Calculated properties

formula  symmetry  theory  result
K2TaTe3O12  R-3m, No. 166  DFT (r2SCAN)  imaginary dielectric function ε2 (interband only) at 0.5 eV 0.00; imaginary dielectric function ε2 (interband only) at 0.75 eV 0.36; imaginary dielectric function ε2 (interband only) at 1 eV 1.8; imaginary dielectric function ε2 (interband only) at 1.25 eV 3.1; imaginary dielectric function ε2 (interband only) at 1.5 eV 1.7; imaginary dielectric function ε2 (interband only) at 2 eV 0.60
PdAuZn  I4mm, No. 107  DFT (r2SCAN)  imaginary dielectric function ε2 (interband only) at 3 eV 6.5; imaginary dielectric function ε2 (interband only) at 5 eV 5.2
SrCu10In  Pmmm, No. 47  DFT (r2SCAN)  imaginary dielectric function ε2 (interband only) at 3 eV 8.0; imaginary dielectric function ε2 (interband only) at 5 eV 4.3
La4Rh3Pt  Pmm2  DFT (r2SCAN)  imaginary dielectric function ε2 (interband only) at 3 eV 15; imaginary dielectric function ε2 (interband only) at 5 eV 8.8
Ca2Pd3PtSi4  P-4m2, No. 115  DFT (r2SCAN)  imaginary dielectric function ε2 (interband only) at 3 eV 5.5; imaginary dielectric function ε2 (interband only) at 5 eV 6.1
Y4COS2  P2/m  DFT (r2SCAN)  imaginary dielectric function ε2 (interband only) at 0.5 eV 24; imaginary dielectric function ε2 (interband only) at 0.75 eV 15; imaginary dielectric function ε2 (interband only) at 1 eV 13; imaginary dielectric function ε2 (interband only) at 1.25 eV 7.1; imaginary dielectric function ε2 (interband only) at 1.5 eV 5.3; imaginary dielectric function ε2 (interband only) at 2 eV 2.4
Ru2TiAl  P4/mmm, No. 123  DFT (r2SCAN)  imaginary dielectric function ε2 (interband only) at 0.5 eV 31; imaginary dielectric function ε2 (interband only) at 0.75 eV 17; imaginary dielectric function ε2 (interband only) at 1 eV 12; imaginary dielectric function ε2 (interband only) at 1.25 eV 9.0; imaginary dielectric function ε2 (interband only) at 1.5 eV 6.8; imaginary dielectric function ε2 (interband only) at 2 eV 16
PdAu  P2/m, No. 10  DFT (r2SCAN)  imaginary dielectric function ε2 (interband only) at 3 eV 11; imaginary dielectric function ε2 (interband only) at 5 eV 5.1
Sr3Pd4Al2  C2/m  DFT (r2SCAN)  imaginary dielectric function ε2 (interband only) at 3 eV 5.8; imaginary dielectric function ε2 (interband only) at 5 eV 3.7
YIrGaAl4  P4/mmm  DFT (r2SCAN)  imaginary dielectric function ε2 (interband only) at 0.5 eV 26; imaginary dielectric function ε2 (interband only) at 0.75 eV 25; imaginary dielectric function ε2 (interband only) at 1 eV 22; imaginary dielectric function ε2 (interband only) at 1.25 eV 21; imaginary dielectric function ε2 (interband only) at 1.5 eV 23; imaginary dielectric function ε2 (interband only) at 2 eV 17
Rh5AgIn4  P4/mmm, No. 123  DFT (r2SCAN)  imaginary dielectric function ε2 (interband only) at 0.5 eV 47; imaginary dielectric function ε2 (interband only) at 0.75 eV 33; imaginary dielectric function ε2 (interband only) at 1 eV 31; imaginary dielectric function ε2 (interband only) at 1.25 eV 27; imaginary dielectric function ε2 (interband only) at 1.5 eV 22; imaginary dielectric function ε2 (interband only) at 2 eV 17
Sr4Rh2CuZn  P-6m2, No. 187  r²SCAN+rVV10  imaginary dielectric function ε2 (interband only) at 0.5 eV 68; imaginary dielectric function ε2 (interband only) at 0.75 eV 28; imaginary dielectric function ε2 (interband only) at 1 eV 18; imaginary dielectric function ε2 (interband only) at 1.25 eV 13; imaginary dielectric function ε2 (interband only) at 1.5 eV 9.9; imaginary dielectric function ε2 (interband only) at 2 eV 12
Ti4VCo3  Pmmm, No. 47  DFT (r2SCAN)  imaginary dielectric function ε2 (interband only) at 0.5 eV 58; imaginary dielectric function ε2 (interband only) at 0.75 eV 33; imaginary dielectric function ε2 (interband only) at 1 eV 23; imaginary dielectric function ε2 (interband only) at 1.25 eV 22; imaginary dielectric function ε2 (interband only) at 1.5 eV 23; imaginary dielectric function ε2 (interband only) at 2 eV 23
IrBi2  P21/c, No. 14  r²SCAN+rVV10  imaginary dielectric function ε2 (interband only) at 3 eV 26; imaginary dielectric function ε2 (interband only) at 5 eV 9.6
ScAu2Zn2  I4/mmm  DFT (r2SCAN)  imaginary dielectric function ε2 (interband only) at 0.5 eV 34; imaginary dielectric function ε2 (interband only) at 0.75 eV 22; imaginary dielectric function ε2 (interband only) at 1 eV 21; imaginary dielectric function ε2 (interband only) at 1.25 eV 23; imaginary dielectric function ε2 (interband only) at 1.5 eV 19; imaginary dielectric function ε2 (interband only) at 2 eV 13
Ag2Au2Bi  C2/m  DFT (r2SCAN)  imaginary dielectric function ε2 (interband only) at 3 eV 10; imaginary dielectric function ε2 (interband only) at 5 eV 5.2
NbRhSi  Pnma, No. 62  DFT (r2SCAN)  imaginary dielectric function ε2 (interband only) at 3 eV 18; imaginary dielectric function ε2 (interband only) at 5 eV 9.6
Sc3MgPd12  P4/mmm, No. 123  DFT (r2SCAN)  imaginary dielectric function ε2 (interband only) at 0.5 eV 48; imaginary dielectric function ε2 (interband only) at 0.75 eV 19; imaginary dielectric function ε2 (interband only) at 1 eV 10; imaginary dielectric function ε2 (interband only) at 1.25 eV 11; imaginary dielectric function ε2 (interband only) at 1.5 eV 14; imaginary dielectric function ε2 (interband only) at 2 eV 22
Y2PdPt4Ga3  P-4m2, No. 115  DFT (r2SCAN)  imaginary dielectric function ε2 (interband only) at 3 eV 10; imaginary dielectric function ε2 (interband only) at 5 eV 7.7
ErV6Sn6  P6/mmm, No. 191  DFT (r2SCAN)  imaginary dielectric function ε2 (interband only) at 0.5 eV 76; imaginary dielectric function ε2 (interband only) at 0.75 eV 43; imaginary dielectric function ε2 (interband only) at 1 eV 40; imaginary dielectric function ε2 (interband only) at 1.25 eV 29; imaginary dielectric function ε2 (interband only) at 1.5 eV 22; imaginary dielectric function ε2 (interband only) at 2 eV 16
ScNiAs  P63mc, No. 186  DFT (r2SCAN)  imaginary dielectric function ε2 (interband only) at 0.5 eV 19; imaginary dielectric function ε2 (interband only) at 0.75 eV 13; imaginary dielectric function ε2 (interband only) at 1 eV 11; imaginary dielectric function ε2 (interband only) at 1.25 eV 9.9; imaginary dielectric function ε2 (interband only) at 1.5 eV 11; imaginary dielectric function ε2 (interband only) at 2 eV 22
CaMgAu4Zn2  R-3m, No. 166  DFT (r2SCAN)  imaginary dielectric function ε2 (interband only) at 0.5 eV 95; imaginary dielectric function ε2 (interband only) at 0.75 eV 45; imaginary dielectric function ε2 (interband only) at 1 eV 38; imaginary dielectric function ε2 (interband only) at 1.25 eV 29; imaginary dielectric function ε2 (interband only) at 1.5 eV 18; imaginary dielectric function ε2 (interband only) at 2 eV 9.1
NbW2Cr  F-43m  DFT (r2SCAN)  imaginary dielectric function ε2 (interband only) at 3 eV 22; imaginary dielectric function ε2 (interband only) at 5 eV 18
RhPdPtSn  Pmmm, No. 47  DFT (r2SCAN)  imaginary dielectric function ε2 (interband only) at 3 eV 19; imaginary dielectric function ε2 (interband only) at 5 eV 7.0